With PBEsol, we obtain for Mg₈TiSi₃O₁₆ (space group No. 6) a hole effective mass (harmonic mean over directions) of 2.094 m₀. With PET-OMAD-S (machine-learned potential), we obtain for Mg₃Sn₂S₃Te₂ (space group No. 160) a lowest Γ-point phonon frequency excluding acoustic modes (imaginary reported as negative) of 40.03 cm⁻¹. Calculations on VCu₃ (space group No. 123) with r2SCAN yield a formation enthalpy of 0.06 eV atom⁻¹. Calculations on KLuTe₂ (space group No. 194) with CAM-B3LYP+SOC yield a C33 of 53.24 GPa, a C44 of 15.49 GPa, a Poisson's ratio (Hill) of 0.244, a polycrystalline longitudinal sound velocity of 3.169 km/s, a transverse wave speed cT in a polycrystalline solid of 1.845 km/s and a θD^el of 185.8 K.